DFT results

[r2SCAN+rVV10] In2NpBr4F2 (#12), Mössbauer hyperfine parameters of 237Np: isomer shift against NpAl2 (Np) = -5 mm/s
[r2SCAN+rVV10] Na2Ni2NpTe4 (#12), Mössbauer hyperfine parameters of 237Np: isomer shift against NpAl2 (Np) = 14 mm/s
[r²SCAN] BaNp2F8 (C2/m), 237Np Mössbauer spectrum: isomer shift against NpAl2 (Np) = 37 mm/s
[r2SCAN+rVV10] Sr2NpS4 (Pbam), 237Np Mössbauer spectrum: isomer shift against NpAl2 (Np) = -4 mm/s
[r2SCAN+rVV10] Pb2NpS4 (#55), Mössbauer hyperfine parameters of 237Np: isomer shift against NpAl2 (Np) = -3 mm/s
[r²SCAN] NaMgNpBr6 (P-31c), 237Np Mössbauer spectrum: isomer shift against NpAl2 (Np) = 29 mm/s
[r²SCAN] RbNp2Cl11 (#72), Mössbauer hyperfine parameters of 237Np: isomer shift against NpAl2 (Np) = -25 mm/s
[r²SCAN] NpNi (#227), Mössbauer hyperfine parameters of 237Np: isomer shift against NpAl2 (Np) = -8 mm/s, quadrupole coupling (Np) = 0.00 mm/s
[r²SCAN] Na2UNpO6 (#14), Mössbauer hyperfine parameters of 237Np: isomer shift against NpAl2 (Np) = -37 mm/s
[r²SCAN] SrNpVO6 (P312), 237Np Mössbauer spectrum: isomer shift against NpAl2 (Np) = -58 mm/s
[r²SCAN] MgNiNpO6 (#15), Mössbauer hyperfine parameters of 237Np: isomer shift against NpAl2 (Np) = -82 mm/s
[r²SCAN] NpMn2Ge2 (I4/mmm), 237Np Mössbauer spectrum: isomer shift against NpAl2 (Np) = 18 mm/s